With r²SCAN+D3(BJ), we obtain for SnS2 [No. 205] (remark: doubtful: it includes the strain energy of another functional's geometry) an energy relative to the Fd-3m phase of 237.8 meV/atom.